Relaxed structures from a DFT study of an adlayer of atomic P on Rh(100)

They can include metastable forms and reference structures, such as a clean host or a free molecule. Learned potentials proposed many of the starting structures, and made any amorphous part.

A slab (P7Rh80), relaxed in rev-vdW-DF2 with the first 48 atoms held:
87
Lattice="10.7803 0 0 0 10.7803 0 0 0 22.5" pbc="T T F"
Rh 0 0 6
Rh 2.695 0 6
Rh 5.39 0 6
Rh 8.085 0 6
Rh 0 2.695 6
Rh 2.695 2.695 6
Rh 5.39 2.695 6
Rh 8.085 2.695 6
Rh 0 5.39 6
Rh 2.695 5.39 6
Rh 5.39 5.39 6
Rh 8.085 5.39 6
Rh 0 8.085 6
Rh 2.695 8.085 6
Rh 5.39 8.085 6
Rh 8.085 8.085 6
Rh 1.347 1.347 7.906
Rh 4.043 1.347 7.906
Rh 6.738 1.347 7.906
Rh 9.433 1.347 7.906
Rh 1.347 4.043 7.906
Rh 4.043 4.043 7.906
Rh 6.738 4.043 7.906
Rh 9.433 4.043 7.906
Rh 1.347 6.738 7.906
Rh 4.043 6.738 7.906
Rh 6.738 6.738 7.906
Rh 9.433 6.738 7.906
Rh 1.347 9.433 7.906
Rh 4.043 9.433 7.906
Rh 6.738 9.433 7.906
Rh 9.433 9.433 7.906
Rh 0 0 9.811
Rh 2.695 0 9.811
Rh 5.39 0 9.811
Rh 8.085 0 9.811
Rh 0 2.695 9.811
Rh 2.695 2.695 9.811
Rh 5.39 2.695 9.811
Rh 8.085 2.695 9.811
Rh 0 5.39 9.811
Rh 2.695 5.39 9.811
Rh 5.39 5.39 9.811
Rh 8.085 5.39 9.811
Rh 0 8.085 9.811
Rh 2.695 8.085 9.811
Rh 5.39 8.085 9.811
Rh 8.085 8.085 9.811
Rh 4.043 1.35 11.735
Rh 9.428 1.339 11.728
Rh 1.345 1.365 11.698
Rh 6.739 1.361 11.708
Rh 1.334 4.025 11.709
Rh 6.74 4.039 11.719
Rh 9.449 4.042 11.667
Rh 4.033 4.052 11.691
Rh 1.352 6.728 11.694
Rh 6.725 6.727 11.715
Rh 4.057 6.754 11.731
Rh 9.42 6.752 11.705
Rh 1.351 9.437 11.724
Rh 4.052 9.418 11.705
Rh 9.437 9.428 11.684
Rh 6.738 9.431 11.752
Rh 2.695 0.007 13.642
Rh 5.368 2.718 13.595
Rh 8.105 2.714 13.586
Rh 2.674 5.388 13.607
Rh 8.119 5.358 13.573
Rh 10.752 5.411 13.571
Rh 0.023 8.07 13.588
Rh 5.396 0.012 13.683
Rh 2.697 2.713 13.709
Rh 10.743 2.697 13.691
Rh 5.382 5.365 13.695
Rh 2.689 8.09 13.697
Rh 8.104 8.075 13.662
Rh 0.004 10.768 13.654
Rh 8.097 10.776 13.704
Rh 5.406 8.074 13.837
P 6.748 1.44 14.91
P 9.484 9.383 14.943
P 1.334 1.28 14.976
P 1.272 4.174 14.959
P 3.909 6.595 15.045
P 6.906 6.636 14.977
P 4.021 9.548 15.016

A slab (P9Rh80), relaxed in rev-vdW-DF2 with the first 48 atoms held:
89
Lattice="10.7803 0 0 0 10.7803 0 0 0 22.5" pbc="T T F"
Rh 0 0 6
Rh 2.695 0 6
Rh 5.39 0 6
Rh 8.085 0 6
Rh 0 2.695 6
Rh 2.695 2.695 6
Rh 5.39 2.695 6
Rh 8.085 2.695 6
Rh 0 5.39 6
Rh 2.695 5.39 6
Rh 5.39 5.39 6
Rh 8.085 5.39 6
Rh 0 8.085 6
Rh 2.695 8.085 6
Rh 5.39 8.085 6
Rh 8.085 8.085 6
Rh 1.347 1.347 7.906
Rh 4.043 1.347 7.906
Rh 6.738 1.347 7.906
Rh 9.433 1.347 7.906
Rh 1.347 4.043 7.906
Rh 4.043 4.043 7.906
Rh 6.738 4.043 7.906
Rh 9.433 4.043 7.906
Rh 1.347 6.738 7.906
Rh 4.043 6.738 7.906
Rh 6.738 6.738 7.906
Rh 9.433 6.738 7.906
Rh 1.347 9.433 7.906
Rh 4.043 9.433 7.906
Rh 6.738 9.433 7.906
Rh 9.433 9.433 7.906
Rh 0 0 9.811
Rh 2.695 0 9.811
Rh 5.39 0 9.811
Rh 8.085 0 9.811
Rh 0 2.695 9.811
Rh 2.695 2.695 9.811
Rh 5.39 2.695 9.811
Rh 8.085 2.695 9.811
Rh 0 5.39 9.811
Rh 2.695 5.39 9.811
Rh 5.39 5.39 9.811
Rh 8.085 5.39 9.811
Rh 0 8.085 9.811
Rh 2.695 8.085 9.811
Rh 5.39 8.085 9.811
Rh 8.085 8.085 9.811
Rh 1.347 1.348 11.744
Rh 6.737 1.348 11.743
Rh 9.432 1.345 11.654
Rh 4.042 1.361 11.682
Rh 1.361 4.043 11.682
Rh 6.724 4.043 11.682
Rh 9.432 4.043 11.738
Rh 1.347 6.737 11.743
Rh 4.042 6.724 11.682
Rh 6.736 6.737 11.743
Rh 9.432 6.741 11.654
Rh 1.344 9.433 11.654
Rh 4.042 9.433 11.738
Rh 6.74 9.433 11.654
Rh 9.432 9.433 11.747
Rh 4.042 4.043 11.767
Rh 8.084 0 13.666
Rh 10.778 -0.001 13.664
Rh 8.092 2.684 13.65
Rh 10.772 2.683 13.653
Rh 8.091 5.402 13.652
Rh 10.771 5.401 13.651
Rh 2.683 8.093 13.651
Rh 5.4 8.093 13.652
Rh 8.085 8.086 13.664
Rh 10.778 8.085 13.665
Rh 2.682 10.773 13.653
Rh 5.399 10.772 13.65
Rh 2.689 2.691 13.774
Rh 5.394 2.69 13.774
Rh 2.688 5.395 13.775
Rh 5.392 5.395 13.773
P 4.042 1.192 15.029
P 9.432 1.332 14.963
P 1.19 4.043 15.029
P 6.893 4.042 15.028
P 9.432 6.753 14.963
P 4.041 6.894 15.029
P 1.331 9.433 14.963
P 6.752 9.433 14.963
P 4.042 4.043 15.212

A slab (P9Rh80), relaxed in rev-vdW-DF2 with the first 48 atoms held:
89
Lattice="10.7803 0 0 0 10.7803 0 0 0 22.5" pbc="T T F"
Rh 0 0 6
Rh 2.695 0 6
Rh 5.39 0 6
Rh 8.085 0 6
Rh 0 2.695 6
Rh 2.695 2.695 6
Rh 5.39 2.695 6
Rh 8.085 2.695 6
Rh 0 5.39 6
Rh 2.695 5.39 6
Rh 5.39 5.39 6
Rh 8.085 5.39 6
Rh 0 8.085 6
Rh 2.695 8.085 6
Rh 5.39 8.085 6
Rh 8.085 8.085 6
Rh 1.347 1.347 7.906
Rh 4.043 1.347 7.906
Rh 6.738 1.347 7.906
Rh 9.433 1.347 7.906
Rh 1.347 4.043 7.906
Rh 4.043 4.043 7.906
Rh 6.738 4.043 7.906
Rh 9.433 4.043 7.906
Rh 1.347 6.738 7.906
Rh 4.043 6.738 7.906
Rh 6.738 6.738 7.906
Rh 9.433 6.738 7.906
Rh 1.347 9.433 7.906
Rh 4.043 9.433 7.906
Rh 6.738 9.433 7.906
Rh 9.433 9.433 7.906
Rh 0 0 9.811
Rh 2.695 0 9.811
Rh 5.39 0 9.811
Rh 8.085 0 9.811
Rh 0 2.695 9.811
Rh 2.695 2.695 9.811
Rh 5.39 2.695 9.811
Rh 8.085 2.695 9.811
Rh 0 5.39 9.811
Rh 2.695 5.39 9.811
Rh 5.39 5.39 9.811
Rh 8.085 5.39 9.811
Rh 0 8.085 9.811
Rh 2.695 8.085 9.811
Rh 5.39 8.085 9.811
Rh 8.085 8.085 9.811
Rh 1.332 1.347 11.697
Rh 6.748 1.334 11.699
Rh 4.042 1.353 11.733
Rh 9.434 1.356 11.745
Rh 1.346 4.04 11.746
Rh 6.739 4.039 11.725
Rh 9.431 4.037 11.713
Rh 4.049 4.058 11.671
Rh 1.325 6.739 11.685
Rh 4.037 6.734 11.719
Rh 6.745 6.748 11.677
Rh 9.45 6.71 11.719
Rh 1.365 9.432 11.706
Rh 4.064 9.431 11.679
Rh 9.43 9.434 11.695
Rh 6.713 9.451 11.701
Rh 5.383 2.715 13.627
Rh 5.409 5.409 13.585
Rh 2.692 8.088 13.617
Rh 8.075 8.083 13.557
Rh 2.708 10.772 13.639
Rh 2.71 2.715 13.679
Rh 2.699 5.401 13.657
Rh 8.068 5.395 13.675
Rh 5.39 8.069 13.681
Rh 10.776 8.1 13.685
Rh 0.016 10.745 13.658
Rh 8.07 10.753 13.745
Rh 8.078 2.671 13.758
Rh 10.778 2.681 13.791
Rh 0.002 5.393 13.787
Rh 5.392 10.774 13.794
P 4.092 4.112 14.936
P 1.482 1.325 15.007
P 1.456 6.77 15.003
P 9.292 6.897 15.049
P 3.935 9.389 15.004
P 6.57 1.5 15.102
P 9.385 4.065 15.084
P 6.843 9.244 15.073
P 9.484 1.117 15.151

A slab (P10Rh80), relaxed in rev-vdW-DF2 with the first 48 atoms held:
90
Lattice="10.7803 0 0 0 10.7803 0 0 0 22.5" pbc="T T F"
Rh 0 0 6
Rh 2.695 0 6
Rh 5.39 0 6
Rh 8.085 0 6
Rh 0 2.695 6
Rh 2.695 2.695 6
Rh 5.39 2.695 6
Rh 8.085 2.695 6
Rh 0 5.39 6
Rh 2.695 5.39 6
Rh 5.39 5.39 6
Rh 8.085 5.39 6
Rh 0 8.085 6
Rh 2.695 8.085 6
Rh 5.39 8.085 6
Rh 8.085 8.085 6
Rh 1.347 1.347 7.906
Rh 4.043 1.347 7.906
Rh 6.738 1.347 7.906
Rh 9.433 1.347 7.906
Rh 1.347 4.043 7.906
Rh 4.043 4.043 7.906
Rh 6.738 4.043 7.906
Rh 9.433 4.043 7.906
Rh 1.347 6.738 7.906
Rh 4.043 6.738 7.906
Rh 6.738 6.738 7.906
Rh 9.433 6.738 7.906
Rh 1.347 9.433 7.906
Rh 4.043 9.433 7.906
Rh 6.738 9.433 7.906
Rh 9.433 9.433 7.906
Rh 0 0 9.811
Rh 2.695 0 9.811
Rh 5.39 0 9.811
Rh 8.085 0 9.811
Rh 0 2.695 9.811
Rh 2.695 2.695 9.811
Rh 5.39 2.695 9.811
Rh 8.085 2.695 9.811
Rh 0 5.39 9.811
Rh 2.695 5.39 9.811
Rh 5.39 5.39 9.811
Rh 8.085 5.39 9.811
Rh 0 8.085 9.811
Rh 2.695 8.085 9.811
Rh 5.39 8.085 9.811
Rh 8.085 8.085 9.811
Rh 4.04 1.35 11.642
Rh 1.35 4.04 11.642
Rh 1.348 1.348 11.737
Rh 6.739 1.35 11.731
Rh 9.434 1.33 11.671
Rh 4.042 4.042 11.737
Rh 9.432 4.04 11.731
Rh 6.737 4.06 11.671
Rh 1.35 6.739 11.731
Rh 4.06 6.737 11.671
Rh 9.422 6.749 11.695
Rh 1.33 9.434 11.671
Rh 4.04 9.432 11.731
Rh 6.749 9.422 11.695
Rh 6.741 6.741 11.758
Rh 9.43 9.43 11.758
Rh 2.701 0.011 13.646
Rh 5.371 0.019 13.618
Rh 0.011 2.701 13.646
Rh 5.379 2.689 13.646
Rh 8.085 2.695 13.633
Rh 0.019 5.371 13.618
Rh 2.689 5.379 13.646
Rh 2.695 8.085 13.633
Rh 2.695 2.695 13.662
Rh 0.005 0.005 13.761
Rh 8.086 0.006 13.761
Rh 5.385 5.385 13.761
Rh 8.085 5.385 13.761
Rh 0.006 8.086 13.761
Rh 5.385 8.085 13.761
Rh 8.085 8.085 13.853
P 4.029 1.361 14.959
P 9.444 1.499 15.027
P 6.727 3.891 15.027
P 1.361 4.029 14.959
P 3.891 6.727 15.027
P 1.499 9.444 15.027
P 9.61 6.561 15.115
P 6.561 9.61 15.115
P 6.716 6.716 15.228
P 9.454 9.454 15.229

A slab (P10Rh80), relaxed in rev-vdW-DF2 with the first 48 atoms held:
90
Lattice="10.7803 0 0 0 10.7803 0 0 0 22.5" pbc="T T F"
Rh 0 0 6
Rh 2.695 0 6
Rh 5.39 0 6
Rh 8.085 0 6
Rh 0 2.695 6
Rh 2.695 2.695 6
Rh 5.39 2.695 6
Rh 8.085 2.695 6
Rh 0 5.39 6
Rh 2.695 5.39 6
Rh 5.39 5.39 6
Rh 8.085 5.39 6
Rh 0 8.085 6
Rh 2.695 8.085 6
Rh 5.39 8.085 6
Rh 8.085 8.085 6
Rh 1.347 1.347 7.906
Rh 4.043 1.347 7.906
Rh 6.738 1.347 7.906
Rh 9.433 1.347 7.906
Rh 1.347 4.043 7.906
Rh 4.043 4.043 7.906
Rh 6.738 4.043 7.906
Rh 9.433 4.043 7.906
Rh 1.347 6.738 7.906
Rh 4.043 6.738 7.906
Rh 6.738 6.738 7.906
Rh 9.433 6.738 7.906
Rh 1.347 9.433 7.906
Rh 4.043 9.433 7.906
Rh 6.738 9.433 7.906
Rh 9.433 9.433 7.906
Rh 0 0 9.811
Rh 2.695 0 9.811
Rh 5.39 0 9.811
Rh 8.085 0 9.811
Rh 0 2.695 9.811
Rh 2.695 2.695 9.811
Rh 5.39 2.695 9.811
Rh 8.085 2.695 9.811
Rh 0 5.39 9.811
Rh 2.695 5.39 9.811
Rh 5.39 5.39 9.811
Rh 8.085 5.39 9.811
Rh 0 8.085 9.811
Rh 2.695 8.085 9.811
Rh 5.39 8.085 9.811
Rh 8.085 8.085 9.811
Rh 4.042 1.347 11.737
Rh 6.737 1.332 11.67
Rh 9.431 1.347 11.737
Rh 1.347 1.362 11.669
Rh 4.027 4.043 11.669
Rh 6.737 4.043 11.727
Rh 9.448 4.042 11.67
Rh 1.347 6.722 11.67
Rh 4.041 6.737 11.737
Rh 9.432 6.737 11.737
Rh 6.737 6.752 11.669
Rh 1.347 9.433 11.727
Rh 4.058 9.432 11.67
Rh 9.418 9.433 11.669
Rh 1.347 4.043 11.762
Rh 6.737 9.434 11.762
Rh 2.697 0.003 13.633
Rh 10.775 0.005 13.634
Rh 5.386 2.691 13.632
Rh 8.088 2.691 13.634
Rh 5.385 5.395 13.634
Rh 8.087 5.393 13.633
Rh 2.698 8.081 13.634
Rh 10.777 8.081 13.632
Rh 5.384 0.003 13.767
Rh 8.086 0.002 13.766
Rh 2.697 2.691 13.763
Rh 10.775 2.692 13.763
Rh 2.696 5.393 13.766
Rh 10.774 5.393 13.767
Rh 5.385 8.082 13.763
Rh 8.087 8.081 13.763
P 1.347 1.209 15.028
P 6.736 1.488 15.029
P 4.181 4.041 15.026
P 9.291 4.042 15.028
P 6.737 6.599 15.028
P 1.346 6.878 15.029
P 3.901 9.432 15.028
P 9.572 9.431 15.026
P 1.345 4.042 15.212
P 6.735 9.432 15.212

A slab (P10Rh80), relaxed in rev-vdW-DF2 with the first 48 atoms held:
90
Lattice="10.7803 0 0 0 10.7803 0 0 0 22.5" pbc="T T F"
Rh 0 0 6
Rh 2.695 0 6
Rh 5.39 0 6
Rh 8.085 0 6
Rh 0 2.695 6
Rh 2.695 2.695 6
Rh 5.39 2.695 6
Rh 8.085 2.695 6
Rh 0 5.39 6
Rh 2.695 5.39 6
Rh 5.39 5.39 6
Rh 8.085 5.39 6
Rh 0 8.085 6
Rh 2.695 8.085 6
Rh 5.39 8.085 6
Rh 8.085 8.085 6
Rh 1.347 1.347 7.906
Rh 4.043 1.347 7.906
Rh 6.738 1.347 7.906
Rh 9.433 1.347 7.906
Rh 1.347 4.043 7.906
Rh 4.043 4.043 7.906
Rh 6.738 4.043 7.906
Rh 9.433 4.043 7.906
Rh 1.347 6.738 7.906
Rh 4.043 6.738 7.906
Rh 6.738 6.738 7.906
Rh 9.433 6.738 7.906
Rh 1.347 9.433 7.906
Rh 4.043 9.433 7.906
Rh 6.738 9.433 7.906
Rh 9.433 9.433 7.906
Rh 0 0 9.811
Rh 2.695 0 9.811
Rh 5.39 0 9.811
Rh 8.085 0 9.811
Rh 0 2.695 9.811
Rh 2.695 2.695 9.811
Rh 5.39 2.695 9.811
Rh 8.085 2.695 9.811
Rh 0 5.39 9.811
Rh 2.695 5.39 9.811
Rh 5.39 5.39 9.811
Rh 8.085 5.39 9.811
Rh 0 8.085 9.811
Rh 2.695 8.085 9.811
Rh 5.39 8.085 9.811
Rh 8.085 8.085 9.811
Rh 9.433 1.347 11.643
Rh 9.433 6.738 11.643
Rh 1.348 1.347 11.735
Rh 4.043 1.347 11.69
Rh 6.737 1.347 11.735
Rh 1.36 4.043 11.673
Rh 6.725 4.043 11.673
Rh 9.433 4.043 11.735
Rh 1.348 6.738 11.735
Rh 4.043 6.738 11.69
Rh 6.737 6.738 11.735
Rh 1.36 9.433 11.673
Rh 6.725 9.433 11.673
Rh 9.433 9.433 11.735
Rh 4.043 4.043 11.753
Rh 4.043 9.433 11.753
Rh 8.093 0.01 13.647
Rh 10.773 0.01 13.647
Rh 8.093 2.685 13.647
Rh 10.773 2.685 13.647
Rh 8.093 5.4 13.647
Rh 10.773 5.4 13.647
Rh 8.093 8.075 13.647
Rh 10.773 8.075 13.647
Rh 2.684 0 13.741
Rh 5.401 0 13.741
Rh 2.684 2.695 13.74
Rh 5.401 2.695 13.74
Rh 2.684 5.39 13.741
Rh 5.401 5.39 13.741
Rh 2.684 8.085 13.74
Rh 5.401 8.085 13.74
P 9.433 1.347 14.961
P 1.193 4.043 15.024
P 6.892 4.043 15.024
P 9.433 6.738 14.961
P 1.193 9.433 15.024
P 6.892 9.433 15.024
P 4.043 1.348 15.12
P 4.043 6.738 15.12
P 4.043 4.043 15.196
P 4.043 9.433 15.196

A slab (P10Rh80), relaxed in rev-vdW-DF2 with the first 48 atoms held:
90
Lattice="10.7803 0 0 0 10.7803 0 0 0 22.5" pbc="T T F"
Rh 0 0 6
Rh 2.695 0 6
Rh 5.39 0 6
Rh 8.085 0 6
Rh 0 2.695 6
Rh 2.695 2.695 6
Rh 5.39 2.695 6
Rh 8.085 2.695 6
Rh 0 5.39 6
Rh 2.695 5.39 6
Rh 5.39 5.39 6
Rh 8.085 5.39 6
Rh 0 8.085 6
Rh 2.695 8.085 6
Rh 5.39 8.085 6
Rh 8.085 8.085 6
Rh 1.347 1.347 7.906
Rh 4.043 1.347 7.906
Rh 6.738 1.347 7.906
Rh 9.433 1.347 7.906
Rh 1.347 4.043 7.906
Rh 4.043 4.043 7.906
Rh 6.738 4.043 7.906
Rh 9.433 4.043 7.906
Rh 1.347 6.738 7.906
Rh 4.043 6.738 7.906
Rh 6.738 6.738 7.906
Rh 9.433 6.738 7.906
Rh 1.347 9.433 7.906
Rh 4.043 9.433 7.906
Rh 6.738 9.433 7.906
Rh 9.433 9.433 7.906
Rh 0 0 9.811
Rh 2.695 0 9.811
Rh 5.39 0 9.811
Rh 8.085 0 9.811
Rh 0 2.695 9.811
Rh 2.695 2.695 9.811
Rh 5.39 2.695 9.811
Rh 8.085 2.695 9.811
Rh 0 5.39 9.811
Rh 2.695 5.39 9.811
Rh 5.39 5.39 9.811
Rh 8.085 5.39 9.811
Rh 0 8.085 9.811
Rh 2.695 8.085 9.811
Rh 5.39 8.085 9.811
Rh 8.085 8.085 9.811
Rh 1.339 4.043 11.643
Rh 4.054 1.335 11.694
Rh 9.412 1.342 11.68
Rh 1.347 1.351 11.728
Rh 6.739 1.366 11.736
Rh 4.044 4.043 11.733
Rh 6.738 4.043 11.699
Rh 9.428 4.043 11.741
Rh 1.347 6.734 11.728
Rh 6.739 6.719 11.736
Rh 9.412 6.743 11.68
Rh 4.054 6.75 11.694
Rh 1.373 9.433 11.667
Rh 4.026 9.433 11.721
Rh 6.735 9.433 11.691
Rh 9.461 9.433 11.702
Rh 2.672 2.714 13.621
Rh 2.672 5.372 13.621
Rh 0.016 8.091 13.625
Rh 8.104 8.113 13.648
Rh 0.016 10.774 13.625
Rh 8.104 10.752 13.648
Rh 0 2.701 13.656
Rh 0 5.385 13.656
Rh 5.389 8.089 13.695
Rh 5.389 10.776 13.695
Rh 5.386 2.686 13.767
Rh 8.084 2.684 13.774
Rh 5.386 5.399 13.767
Rh 8.084 5.401 13.774
Rh 2.702 8.088 13.779
Rh 2.702 10.777 13.779
P 9.556 1.316 15.001
P 1.327 4.043 14.964
P 9.556 6.769 15.001
P 1.217 9.433 15.028
P 6.786 1.122 15.146
P 3.871 1.523 15.103
P 6.741 4.043 15.11
P 3.871 6.562 15.103
P 6.786 6.963 15.146
P 4.197 9.433 15.164

A slab (P12Rh80), relaxed in rev-vdW-DF2 with the first 48 atoms held:
92
Lattice="10.7803 0 0 0 10.7803 0 0 0 22.5" pbc="T T F"
Rh 0 0 6
Rh 2.695 0 6
Rh 5.39 0 6
Rh 8.085 0 6
Rh 0 2.695 6
Rh 2.695 2.695 6
Rh 5.39 2.695 6
Rh 8.085 2.695 6
Rh 0 5.39 6
Rh 2.695 5.39 6
Rh 5.39 5.39 6
Rh 8.085 5.39 6
Rh 0 8.085 6
Rh 2.695 8.085 6
Rh 5.39 8.085 6
Rh 8.085 8.085 6
Rh 1.347 1.347 7.906
Rh 4.043 1.347 7.906
Rh 6.738 1.347 7.906
Rh 9.433 1.347 7.906
Rh 1.347 4.043 7.906
Rh 4.043 4.043 7.906
Rh 6.738 4.043 7.906
Rh 9.433 4.043 7.906
Rh 1.347 6.738 7.906
Rh 4.043 6.738 7.906
Rh 6.738 6.738 7.906
Rh 9.433 6.738 7.906
Rh 1.347 9.433 7.906
Rh 4.043 9.433 7.906
Rh 6.738 9.433 7.906
Rh 9.433 9.433 7.906
Rh 0 0 9.811
Rh 2.695 0 9.811
Rh 5.39 0 9.811
Rh 8.085 0 9.811
Rh 0 2.695 9.811
Rh 2.695 2.695 9.811
Rh 5.39 2.695 9.811
Rh 8.085 2.695 9.811
Rh 0 5.39 9.811
Rh 2.695 5.39 9.811
Rh 5.39 5.39 9.811
Rh 8.085 5.39 9.811
Rh 0 8.085 9.811
Rh 2.695 8.085 9.811
Rh 5.39 8.085 9.811
Rh 8.085 8.085 9.811
Rh 4.042 1.348 11.71
Rh 6.754 1.331 11.684
Rh 9.433 1.347 11.738
Rh 1.331 1.364 11.684
Rh 1.348 4.043 11.738
Rh 6.738 4.043 11.71
Rh 9.449 4.026 11.684
Rh 4.026 4.059 11.684
Rh 1.364 6.721 11.684
Rh 4.043 6.738 11.738
Rh 9.433 6.738 11.71
Rh 6.721 6.754 11.684
Rh 1.348 9.433 11.71
Rh 4.059 9.416 11.684
Rh 6.737 9.433 11.738
Rh 9.416 9.449 11.684
Rh 2.695 0 13.561
Rh 5.39 2.695 13.561
Rh 8.085 5.39 13.561
Rh 0.001 8.085 13.561
Rh 5.388 0.002 13.742
Rh 2.697 2.693 13.744
Rh 8.084 2.697 13.743
Rh 5.392 5.388 13.742
Rh 10.778 5.392 13.743
Rh 2.693 8.087 13.744
Rh 8.088 8.083 13.744
Rh 0.002 10.779 13.743
Rh 8.085 0 13.831
Rh 0 2.695 13.83
Rh 2.695 5.39 13.83
Rh 5.39 8.085 13.83
P 1.518 1.177 15.115
P 6.568 1.517 15.115
P 4.213 3.872 15.115
P 9.262 4.213 15.116
P 6.908 6.567 15.116
P 1.177 6.908 15.116
P 9.604 9.262 15.115
P 3.872 9.604 15.115
P 9.434 1.347 15.239
P 1.346 4.044 15.239
P 4.044 6.737 15.238
P 6.737 9.432 15.239

A slab (P12Rh80), relaxed in rev-vdW-DF2 with the first 48 atoms held:
92
Lattice="10.7803 0 0 0 10.7803 0 0 0 22.5" pbc="T T F"
Rh 0 0 6
Rh 2.695 0 6
Rh 5.39 0 6
Rh 8.085 0 6
Rh 0 2.695 6
Rh 2.695 2.695 6
Rh 5.39 2.695 6
Rh 8.085 2.695 6
Rh 0 5.39 6
Rh 2.695 5.39 6
Rh 5.39 5.39 6
Rh 8.085 5.39 6
Rh 0 8.085 6
Rh 2.695 8.085 6
Rh 5.39 8.085 6
Rh 8.085 8.085 6
Rh 1.347 1.347 7.906
Rh 4.043 1.347 7.906
Rh 6.738 1.347 7.906
Rh 9.433 1.347 7.906
Rh 1.347 4.043 7.906
Rh 4.043 4.043 7.906
Rh 6.738 4.043 7.906
Rh 9.433 4.043 7.906
Rh 1.347 6.738 7.906
Rh 4.043 6.738 7.906
Rh 6.738 6.738 7.906
Rh 9.433 6.738 7.906
Rh 1.347 9.433 7.906
Rh 4.043 9.433 7.906
Rh 6.738 9.433 7.906
Rh 9.433 9.433 7.906
Rh 0 0 9.811
Rh 2.695 0 9.811
Rh 5.39 0 9.811
Rh 8.085 0 9.811
Rh 0 2.695 9.811
Rh 2.695 2.695 9.811
Rh 5.39 2.695 9.811
Rh 8.085 2.695 9.811
Rh 0 5.39 9.811
Rh 2.695 5.39 9.811
Rh 5.39 5.39 9.811
Rh 8.085 5.39 9.811
Rh 0 8.085 9.811
Rh 2.695 8.085 9.811
Rh 5.39 8.085 9.811
Rh 8.085 8.085 9.811
Rh 1.348 1.347 11.715
Rh 6.738 1.348 11.715
Rh 9.433 1.324 11.656
Rh 4.043 1.371 11.656
Rh 4.043 4.048 11.736
Rh 9.433 4.04 11.715
Rh 1.362 4.059 11.681
Rh 6.723 4.059 11.681
Rh 1.348 6.738 11.734
Rh 4.043 6.73 11.704
Rh 6.738 6.738 11.734
Rh 9.433 6.745 11.704
Rh 1.333 9.416 11.681
Rh 4.043 9.435 11.715
Rh 6.752 9.416 11.681
Rh 9.433 9.428 11.736
Rh 2.703 0.016 13.592
Rh 5.382 0.016 13.592
Rh 8.093 2.679 13.592
Rh 10.772 2.679 13.592
Rh 0 0.006 13.742
Rh 8.085 0.006 13.742
Rh 2.695 2.689 13.742
Rh 5.39 2.689 13.742
Rh 0.009 5.374 13.708
Rh 8.076 5.375 13.708
Rh 2.686 8.101 13.708
Rh 5.399 8.101 13.708
Rh 2.697 5.384 13.819
Rh 5.388 5.384 13.819
Rh 8.087 8.091 13.819
Rh 10.779 8.092 13.819
P 4.043 1.211 15.031
P 9.433 1.484 15.031
P 1.182 3.866 15.111
P 6.903 3.866 15.111
P 1.513 9.609 15.111
P 6.572 9.609 15.111
P 4.043 4.003 15.236
P 9.433 6.547 15.199
P 1.347 6.738 15.229
P 6.738 6.738 15.229
P 4.043 6.928 15.2
P 9.433 9.472 15.236

A slab (P12Rh80), relaxed in rev-vdW-DF2 with the first 48 atoms held:
92
Lattice="10.7803 0 0 0 10.7803 0 0 0 22.5" pbc="T T F"
Rh 0 0 6
Rh 2.695 0 6
Rh 5.39 0 6
Rh 8.085 0 6
Rh 0 2.695 6
Rh 2.695 2.695 6
Rh 5.39 2.695 6
Rh 8.085 2.695 6
Rh 0 5.39 6
Rh 2.695 5.39 6
Rh 5.39 5.39 6
Rh 8.085 5.39 6
Rh 0 8.085 6
Rh 2.695 8.085 6
Rh 5.39 8.085 6
Rh 8.085 8.085 6
Rh 1.347 1.347 7.906
Rh 4.043 1.347 7.906
Rh 6.738 1.347 7.906
Rh 9.433 1.347 7.906
Rh 1.347 4.043 7.906
Rh 4.043 4.043 7.906
Rh 6.738 4.043 7.906
Rh 9.433 4.043 7.906
Rh 1.347 6.738 7.906
Rh 4.043 6.738 7.906
Rh 6.738 6.738 7.906
Rh 9.433 6.738 7.906
Rh 1.347 9.433 7.906
Rh 4.043 9.433 7.906
Rh 6.738 9.433 7.906
Rh 9.433 9.433 7.906
Rh 0 0 9.811
Rh 2.695 0 9.811
Rh 5.39 0 9.811
Rh 8.085 0 9.811
Rh 0 2.695 9.811
Rh 2.695 2.695 9.811
Rh 5.39 2.695 9.811
Rh 8.085 2.695 9.811
Rh 0 5.39 9.811
Rh 2.695 5.39 9.811
Rh 5.39 5.39 9.811
Rh 8.085 5.39 9.811
Rh 0 8.085 9.811
Rh 2.695 8.085 9.811
Rh 5.39 8.085 9.811
Rh 8.085 8.085 9.811
Rh 4.043 1.327 11.657
Rh 9.433 1.327 11.657
Rh 1.347 1.351 11.718
Rh 6.738 1.351 11.718
Rh 4.043 4.04 11.718
Rh 9.433 4.04 11.718
Rh 1.347 4.063 11.657
Rh 6.738 4.063 11.657
Rh 1.348 6.742 11.734
Rh 6.738 6.742 11.734
Rh 4.043 6.751 11.702
Rh 9.433 6.751 11.702
Rh 1.348 9.42 11.702
Rh 4.043 9.428 11.734
Rh 6.738 9.42 11.702
Rh 9.433 9.428 11.734
Rh 0 2.695 13.625
Rh 2.695 2.695 13.625
Rh 5.39 2.695 13.625
Rh 8.085 2.695 13.625
Rh 2.703 0.019 13.706
Rh 5.383 0.019 13.706
Rh 8.093 0.019 13.706
Rh 10.773 0.019 13.706
Rh 0.007 5.371 13.706
Rh 2.688 5.371 13.706
Rh 5.398 5.371 13.706
Rh 8.078 5.371 13.706
Rh 0 8.085 13.814
Rh 2.695 8.085 13.814
Rh 5.39 8.085 13.814
Rh 8.085 8.085 13.814
P 4.043 1.497 15.026
P 9.433 1.497 15.026
P 1.347 3.893 15.026
P 6.738 3.893 15.026
P 4.043 6.542 15.197
P 9.433 6.542 15.197
P 1.347 6.694 15.225
P 6.738 6.694 15.225
P 4.043 9.476 15.225
P 9.433 9.476 15.225
P 1.347 9.628 15.197
P 6.737 9.628 15.197
